[DFT (PBEsol)] trigonal Al₂PAs [P3m1], biaxial ε∥ = -1.2%, (11-20) plane: strain normal to the (11-20) plane = 0.886 %
[DFT (PBEsol)] 2H-SiC, biaxial ε∥ = +1.6%, (11-20) plane: strain normal to the (11-20) plane = -0.476 %
[DFT (PBEsol)] δ-SnAu [P6₃/mmc], biaxial ε∥ = +0.8%, (11-20) plane: strain normal to the (11-20) plane = -1.045 %
[DFT (PBEsol)] trigonal Ge₅Si [P3m1], biaxial ε∥ = +2.25%, (11-20) plane: strain normal to the (11-20) plane = -0.934 %
[DFT (PBEsol)] wurtzite ZnS [P6₃mc], biaxial ε∥ = -3%, (11-20) plane: strain normal to the (11-20) plane = 2.988 %